{"formula": "ordered Mg₀.₅Zn₀.₅O", "sg": "P-6m2", "case": "nitrogen incorporated on the oxygen sublattice (N_O) (next to 3 Mg and 2 Zn), 12.5% N", "xc": "GGA-PBE", "net spin magnetisation per cell [Bohr magnetons]": 0.926, "maximum spin magnetic moment on a single atom [Bohr magnetons]": 0.465}
{"formula": "Si2N2O", "sg": "Cmc21", "case": "S substituting for N, 1 in 12", "xc": "WC", "net spin magnetisation per cell [Bohr magnetons]": 1, "maximum spin magnetic moment on a single atom [Bohr magnetons]": 0.247}
{"formula": "Ba2As2Se5", "sg": "P21", "case": "neutral As vacancy (site 1 of 4), 36-atom cell", "xc": "GGA-PBE", "remark": "doubtful: the moment doesn't fit the electron count, so bands are partly filled on this k-mesh", "net spin magnetisation per cell [Bohr magnetons]": 0.862, "maximum spin magnetic moment on a single atom [Bohr magnetons]": 0.125}
{"formula": "SnPt₂S₆", "case": "arsenic incorporated on the sulfur sublattice (As_S) (next to 1 Pt and 2 Sn) in a sheet, 1 in 18", "xc": "GGA-PBEsol", "remark": "doubtful", "net spin magnetisation per cell [Bohr magnetons]": 0.333, "maximum spin magnetic moment on a single atom [Bohr magnetons]": 0.070}
{"formula": "YScSi₂O₇", "sg": "C2", "case": "neutral lithium interstitial (Liᵢ), 33-atom cell", "xc": "GGA-PBEsol", "remark": "doubtful: the moment doesn't fit the electron count, so bands are partly filled on this k-mesh", "net spin magnetisation per cell [Bohr magnetons]": 0.803, "maximum spin magnetic moment on a single atom [Bohr magnetons]": 0.209}
{"formula": "AlPN2", "case": "Ge substituting for Al in a sheet, 12.5% Ge", "xc": "PBE+D3(BJ)", "remark": "doubtful", "net spin magnetisation per cell [Bohr magnetons]": 0.097, "maximum spin magnetic moment on a single atom [Bohr magnetons]": 0.016}
{"formula": "Mn2V2O7", "sg": "C2/m", "case": "neutral O vacancy (3-fold site), 33-atom cell", "xc": "HSE06", "net spin magnetisation per cell [Bohr magnetons]": 32, "maximum spin magnetic moment on a single atom [Bohr magnetons]": 4.000}
{"formula": "Na2MgC2O6", "sg": "R-3", "case": "Hg substituting for Na, 1 in 8", "xc": "r2SCAN+D3(BJ)", "net spin magnetisation per cell [Bohr magnetons]": 1, "maximum spin magnetic moment on a single atom [Bohr magnetons]": 0.421}
{"formula": "chalcopyrite lithium indium sulfide", "case": "antimony incorporated on the sulfur sublattice (Sb_S), 6.25% Sb", "xc": "GGA-PBE", "net spin magnetisation per cell [Bohr magnetons]": 1, "maximum spin magnetic moment on a single atom [Bohr magnetons]": 0.285}
{"formula": "CsCl-type cesium iodide", "case": "neutral iodine interstitial (Iᵢ), 32-atom cell", "xc": "HSE06", "remark": "doubtful", "net spin magnetisation per cell [Bohr magnetons]": 1}
{"formula": "Mg₂CdZnS₄", "sg": "Pm", "case": "antimony incorporated on the sulfur sublattice (Sb_S) (next to 3 Mg and 1 Zn), 1 in 16", "xc": "PBE0", "remark": "doubtful", "net spin magnetisation per cell [Bohr magnetons]": 1}
{"formula": "carbon (C)", "sg": "Fmmm", "case": "nitrogen at a substitutional site (N_C), 1 in 48", "xc": "SCAN", "remark": "doubtful: the moment doesn't fit the electron count, so bands are partly filled on this k-mesh", "net spin magnetisation per cell [Bohr magnetons]": 0.774, "maximum spin magnetic moment on a single atom [Bohr magnetons]": 0.124}
{"formula": "tricobalt tetroxide (Co₃O₄)", "sg": "I4₁/amd", "case": "indium incorporated on the cobalt sublattice (In_Co) (4-fold site), 1 in 12", "xc": "GGA-PBE", "remark": "doubtful: the cells may be in different spin or electronic states, so their differences needn't come from the stated change", "net spin magnetisation per cell [Bohr magnetons]": 8.012, "maximum spin magnetic moment on a single atom [Bohr magnetons]": 2.314}
{"formula": "4H-ZnS", "sg": "P63mc", "case": "As substituting for S (site 2 of 2), 1 in 16", "xc": "PW91", "remark": "doubtful: the moment doesn't fit the electron count, so bands are partly filled on this k-mesh", "net spin magnetisation per cell [Bohr magnetons]": 0.556, "maximum spin magnetic moment on a single atom [Bohr magnetons]": 0.117}
{"formula": "ordered AlP₀.₅As₀.₅", "sg": "R3m", "case": "neutral phosphorus interstitial (Pᵢ), under +1.2% of biaxial strain in the (0001) plane ({111} on the underlying cubic axes), 28-atom cell", "xc": "GGA-PBEsol", "net spin magnetisation per cell [Bohr magnetons]": 0.999, "maximum spin magnetic moment on a single atom [Bohr magnetons]": 0.120}
{"formula": "Sc₃InAl₂N₆", "sg": "C2", "case": "neutral aluminum vacancy (V_Al) (site 2 of 2), 36-atom cell", "xc": "LDA", "remark": "doubtful: the moment doesn't fit the electron count, so bands are partly filled on this k-mesh", "net spin magnetisation per cell [Bohr magnetons]": 2.18, "maximum spin magnetic moment on a single atom [Bohr magnetons]": 0.343}
{"formula": "CrSi2", "sg": "P6422", "case": "neutral Si vacancy, 27-atom cell", "xc": "GGA-PBEsol", "remark": "doubtful: the moment doesn't fit the electron count, so bands are partly filled on this k-mesh", "net spin magnetisation per cell [Bohr magnetons]": 3.003, "maximum spin magnetic moment on a single atom [Bohr magnetons]": 0.611}
{"formula": "ordered Ge₁.₅Si₁.₅N₄", "sg": "Pm", "case": "aluminum incorporated on the silicon sublattice (Al_Si) (site 2 of 3), 1 in 6", "xc": "LDA", "remark": "doubtful", "net spin magnetisation per cell [Bohr magnetons]": 0.461, "maximum spin magnetic moment on a single atom [Bohr magnetons]": 0.109}
{"formula": "NaPt₂Se₃", "sg": "P6₃mc", "case": "antimony incorporated on the selenium sublattice (Sb_Se) (site 2 of 2), 1 in 12", "xc": "vdW-DF", "remark": "doubtful", "net spin magnetisation per cell [Bohr magnetons]": 0.317, "maximum spin magnetic moment on a single atom [Bohr magnetons]": 0.075}
{"formula": "ringwoodite (magnesium orthosilicate)", "case": "indium incorporated on the silicon sublattice (In_Si), 1 in 4", "xc": "GGA-PBEsol", "net spin magnetisation per cell [Bohr magnetons]": 0.999, "maximum spin magnetic moment on a single atom [Bohr magnetons]": 0.157}
{"formula": "ordered In₀.₅Ga₀.₅Se", "sg": "P6₃mc", "case": "bromine incorporated on the selenium sublattice (Br_Se) (next to 3 Ga), under -1.5% of biaxial strain in the (0001) plane, 6.25% Br", "xc": "r2SCAN+D3(BJ)", "remark": "doubtful", "net spin magnetisation per cell [Bohr magnetons]": 0.465, "maximum spin magnetic moment on a single atom [Bohr magnetons]": 0.037}
{"formula": "Zr₂Sn₂S₇Se", "sg": "Cm", "case": "arsenic incorporated on the sulfur sublattice (As_S) (site 5 of 5), 1 in 14", "xc": "GGA-PBE", "net spin magnetisation per cell [Bohr magnetons]": 0.967, "maximum spin magnetic moment on a single atom [Bohr magnetons]": 0.332}
{"formula": "ordered Si₀.₇₅Ge₀.₂₅O₂", "sg": "C2", "case": "boron incorporated on the silicon sublattice (B_Si) (site 1 of 2), 1 in 12", "xc": "GGA-PBE", "net spin magnetisation per cell [Bohr magnetons]": 1, "maximum spin magnetic moment on a single atom [Bohr magnetons]": 0.307}
{"formula": "Ga4TeSe2S", "sg": "P3m1", "case": "P substituting for S, 1 in 4", "xc": "PBE+D3(BJ)", "remark": "doubtful", "net spin magnetisation per cell [Bohr magnetons]": 0.166, "maximum spin magnetic moment on a single atom [Bohr magnetons]": 0.017}
{"formula": "cubic barium fluoride", "case": "lanthanum incorporated on the barium sublattice (La_Ba), 1 in 8", "xc": "AM05", "remark": "doubtful", "net spin magnetisation per cell [Bohr magnetons]": 0.111, "maximum spin magnetic moment on a single atom [Bohr magnetons]": 0.016}
{"formula": "zinc blende aluminium phosphide", "case": "lead incorporated on the aluminum sublattice (Pb_Al), 1 in 16", "xc": "PW91", "remark": "doubtful", "net spin magnetisation per cell [Bohr magnetons]": 0.916}
{"formula": "perovskite KMgF3", "sg": "Pm-3m", "case": "Hg substituting for K, 1 in 7", "xc": "LDA", "net spin magnetisation per cell [Bohr magnetons]": 1, "maximum spin magnetic moment on a single atom [Bohr magnetons]": 0.778}
{"formula": "MgCd₂PAs", "sg": "P3m1", "case": "neutral magnesium vacancy (V_Mg), 30-atom cell", "xc": "LDA", "net spin magnetisation per cell [Bohr magnetons]": 0.000, "maximum spin magnetic moment on a single atom [Bohr magnetons]": 0.000}
{"formula": "LiScCoH₅", "sg": "P4/nmm", "case": "hafnium incorporated on the scandium sublattice (Hf_Sc), 1 in 4", "xc": "r²SCAN", "remark": "doubtful", "net spin magnetisation per cell [Bohr magnetons]": 1}
{"formula": "HfSi₂N₄", "sg": "Pm", "case": "neutral nitrogen vacancy (V_N) (site 8 of 8), 28-atom cell", "xc": "rSCAN", "remark": "doubtful: the moment doesn't fit the electron count, so bands are partly filled on this k-mesh", "net spin magnetisation per cell [Bohr magnetons]": 0.500, "maximum spin magnetic moment on a single atom [Bohr magnetons]": 0.074}
{"formula": "Sn3Si3N8", "sg": "P-6", "case": "O substituting for N (next to 3 Si), 1 in 16", "xc": "GGA-PBEsol", "remark": "doubtful", "net spin magnetisation per cell [Bohr magnetons]": 0.122, "maximum spin magnetic moment on a single atom [Bohr magnetons]": 0.006}
{"formula": "WSSe", "case": "phosphorus incorporated on the sulfur sublattice (P_S) in a sheet, 1 in 12", "xc": "GGA-PBE", "net spin magnetisation per cell [Bohr magnetons]": 1, "maximum spin magnetic moment on a single atom [Bohr magnetons]": 0.171}